DFT results

With LAK ΔSCF on r²SCAN geometries, we obtain for an O atom (of a hydroxyl; neighbours Zn at 2.01 Å (which has 4 O), Zn at 2.05 Å (5 O), In at 2.25 Å (4 O); H at 0.978 Å; 0.98 Å from the defect) at interstitial H (charge -1; as a hydroxyl; nearest metals Zn at 2.3 Å, Ga at 2.5 Å, Zn at 2.6 Å, In at 2.8 Å and Zn at 2.9 Å) in a-InGaZnO (In:Ga:Zn = 4:2:3) (remark: a learned potential made the glass; it may ionize in a larger cell; metals trap two of the electrons, and in HSE06 such forms are almost never as stable as charge +1; includes a lasting rearrangement of the glass; without the cell's charged background, about 0.2 eV higher per unit of positive charge) an EB(O 1s) − ⟨EB(O 1s, defect-free film)⟩ of 0.96 eV. Calculations on an In atom (bonded to 5 O; 3.24 Å from the defect) at interstitial H (charge -1; as H on metal; nearest metals Ga at 1.6 Å, Zn at 2.1 Å, Zn at 3.0 Å, In at 3.2 Å and Zn at 3.3 Å) in a-InGaZnO (In:Ga:Zn = 1:1:2) with LAK on r²SCAN geometries (remark: such values missed their lab check, which had only other elements; a learned potential made the glass; usually not the lowest form at this charge; includes a lasting rearrangement of the glass) yield a ¹¹⁵In NMR quadrupolar coupling parameter C_Q of -210 MHz. Calculations on SiH3(NEt2) adsorbed on amorphous HfO2 with 6.7 OH per nm² (coverage 0.84 per nm², intact) with r²SCAN+rVV10 (remark: one small patch, and a learned potential made the glass) yield a sum of the net atomic Bader charges over the adsorbate of 0.02 e and a change in vacuum level on adsorption of -0.35 eV. Calculations on a Si dangling bond (backed by three Si, a model of the Pb1 centre) near the interface of SiO2 on Si(001) (0.7 Å into the Si from interface 2) with HSE06 hybrid DFT (remark: one site in one model; one charge is only metastable; this method failed its lab check) yield a (+1/0) charge transition level above the Si VBM of -0.14 eV. Calculations on Ta(NtBu)(NEt2)3 adsorbed on amorphous Al2O3 with 7.2 F per nm² (coverage 0.45 per nm², intact) with HSE06-D3//r²SCAN+rVV10 (remark: not checked against measurements; one small patch, and a learned potential made the glass; the surface is metastable, as it has a lower form; a bond of the surface opens) yield an electronic adsorption energy ΔE_ads, exothermic negative of -2.39 eV. Calculations on the gas-phase reaction MoOCl4 + H2 → Mo(O)HCl3 + HCl with ωB97M(2)//PBE0-D3(BJ) (remark: not checked against measurements) yield a ΔH_298K for the reaction of 47.7 kJ mol⁻¹. With DD-PBE0, we obtain for O-vacancy defect in a-In-Ga-Zn-O of metal composition In:Ga:Zn = 1:3:2 (atomic) (remark: a learned potential made the glass; not checked against measurements) a standard deviation over samples of the long-range migration barrier from the deepest site, charge +2 of 0.21 eV. Calculations on Co(CH2CHCH2)(CO)2 adsorbed on Al/Co-terminated CoAl(110) with optB88-vdW//rev-vdW-DF2 (remark: the same calculation in rev-vdW-DF2 missed its lab check) yield an energy of formation from Co(s), CH4(g), H2O(g) and H2(g) of 4.32 eV. Calculations on the reaction [C5H9O2]* + HfCp(NMe2)3 → NMe2* + [C5H9O2]Hf(C5H5)(NMe2)2* (HfCp(NMe2)3 = (cyclopentadienyl)tris(dimethylamido)hafnium) at a full inhibitor layer of pivalic acid (bound by tBuCOOH → C5H9O2* + ½ H2; 3.8 per nm²), less one molecule per cell, on clean (0001) facet of Ru (1.57 nm² cell, gas at 10 Pa) with transition-state theory on r²SCAN+rVV10 (remark: not checked against measurements; from a constrained structure, not a true saddle; with estimated vibrations) yield a log10 of the forward prefactor in s⁻¹ at 250 °C, with the adsorbed state as the initial state of 8.4 and a log k (base 10, k in s⁻¹) for the surface reaction from the adsorbed state at 250 °C of -12.7. With HSE06 hybrid DFT, we obtain for S-decorated O vacancy near the interface of amorphous Al2O3 on amorphous InGaZnO4 (0.4 Å into the amorphous Al2O3 from interface 2) (remark: one site in one model; a metastable level; a nearby site is lower; a lower state of another sort isn't counted; includes a wider rearrangement of the stack; this method missed its lab check) a +1/0 trap level above the valence band edge of amorphous InGaZnO4 of 1.27 eV. With r²SCAN+rVV10, we obtain for the band of the antisymmetric N-H stretch of hydrogen-bonded NH2 bonded to Si (one mode per cell) at the reacting site after the step N-H* + Hf(NEtMe)4 → N-Hf(NEtMe)3* + HNEtMe on (101) facet of SiO2 (α-cristobalite) terminated by NH2 at an areal density of 4.9 nm⁻² (1.6 nm² cell) (remark: such values missed their lab check in r2SCAN+rVV10; one of several forms of this termination; the product may have lower forms; rough for a hydrogen-bonded group) a fundamental frequency in the Morse oscillator model of 3348 cm⁻¹. With a collision-limit estimate on CCSD(T)//PBE0-D3(BJ), we obtain for the gas-phase reaction LaCl3(CO) → LaCl3 + CO (remark: not checked against measurements) a log10 of an upper bound on the high-pressure rate constant in s⁻¹ at 200 °C of 12.0 and a log10 of an upper bound on the high-pressure rate constant in s⁻¹ at 300 °C of 12.9.